DFT results

Calculations on the reaction Hf(NMe2)4 → Hf(NMe2)3* + NMe2* (Hf(NMe2)4 = tetrakis(dimethylamido)hafnium) at a full inhibitor layer of butanethiol (bound by BuSH → C4H9S* + ½ H2; 6.1 per nm²), less one molecule per cell, on bare W(110) (1.48 nm² cell, gas at 10 Pa) with transition-state theory on rev-vdW-DF2//r2SCAN+rVV10 (remark: not checked against measurements; from a constrained structure, not a true saddle; the reference layer relaxed to a lower form; with estimated vibrations) yield a log10 k_fwd (k_fwd in s⁻¹, adsorbed reactant) at 250 °C of -45.9.

With transition-state theory on r2SCAN+rVV10, we obtain for H2O adsorbed on a full inhibitor layer of CF3COOH (bound by CF3COOH + OH* → C2O2F3* + H2O; 3.4 per nm²) on OH-terminated amorphous SiO2 (4.1 OH nm⁻²) (10 Pa gas pressure, 1.45 nm² cell) (remark: this method missed its lab check on layers' densities and losses; one patch of a glass that a learned potential made; the slab has a lower form) a base-10 logarithm of the equilibrium fractional coverage of the intact adsorbate at 250 °C, without reactions of -6.3.

With transition-state theory on rev-vdW-DF2//r2SCAN+rVV10, we obtain for the reaction [C7H5O2]* + HfCl4 → Cl* + [C7H5O2]HfCl3* at a full inhibitor layer of benzoic acid (bound by PhCOOH → C7H5O2* + ½ H2; 5.4 per nm²), less one molecule per cell, on clean (111) surface of copper (10 Pa gas pressure, 1.48 nm² cell) (remark: not checked against measurements; from a constrained structure, not a true saddle; the top may be a constrained point on the way into the layer; with estimated vibrations) an Arrhenius activation energy of the reaction from the adsorbed state at 250 °C of 1.23 eV, a log10 k_fwd (k_fwd in s⁻¹, adsorbed reactant) at 250 °C of 1.2, a log10 of the backward rate constant (s⁻¹) at 250 °C of -3.4 and a log10 of the probability of reaction per gas-surface collision at 250 °C of -13.4.

With transition-state theory on rev-vdW-DF2//r2SCAN+rVV10, we obtain for the reaction HfCp(NMe2)3 → C11H22HfN3* + H* (by C-H scission; HfCp(NMe2)3 = (cyclopentadienyl)tris(dimethylamido)hafnium) at a full inhibitor layer of octylphosphonic acid (bound by OctPO3H2 → PC8H18O3* + ½ H2; 5.7 per nm²), less one molecule per cell, on bare Ru(0001) (1.57 nm² cell, gas at 10 Pa) (remark: not checked against measurements; from a constrained structure, not a true saddle; the inhibitors move aside, over an unknown barrier; the reference layer relaxed to a lower form; with estimated vibrations) a log10 k_fwd (k_fwd in s⁻¹, adsorbed reactant) at 250 °C of -60.5.

With optB88-vdW//r2SCAN+rVV10, we obtain for the reaction MoO2(acac)2 → MoO2(acac)* + acac* (MoO2(acac)2 = bis(acetylacetonato)dioxomolybdenum) on clean TiN(100) surface (supercell area of 1.78 nm²) (remark: not checked against measurements) a ΔE, separated reactants → adsorbed products of -4.54 eV.

With transition-state theory on rev-vdW-DF2//r2SCAN+rVV10, we obtain for MoO2Cl2 adsorbed on a full inhibitor layer of butanethiol (bound by BuSH + F* → C4H9S* + HF; 4.2 per nm²) on amorphous HfO2 slab terminated by 6.7 F per nm² (supercell area of 1.19 nm²) (remark: not checked against measurements; one patch of a glass that a learned potential made; the slab has a lower form; with estimated vibrations) an Arrhenius activation energy Ea,des for desorption of the intact molecule, T = 400 °C of 0.76 eV, a log10 of the first-order rate constant for molecular desorption in s⁻¹ at 250 °C of 10.6 and a log10 of the first-order rate constant for molecular desorption in s⁻¹ at 400 °C of 12.3.

With HSE06-D3(BJ)//r2SCAN+rVV10, we obtain for the reaction [C4H9S]* + HfCl4 → Cl* + [C4H9S]HfCl3 at a full inhibitor layer of butanethiol (bound by BuSH + NH2* → C4H9S* + NH3; 3.4 per nm²), less one molecule per cell, on Si(100)(2×1) saturated with one NH2/H pair per dimer (all NH2 on one side of the row) (supercell area of 1.18 nm²) (remark: not checked against measurements) a ΔE, separated reactants → adsorbed products of -0.89 eV.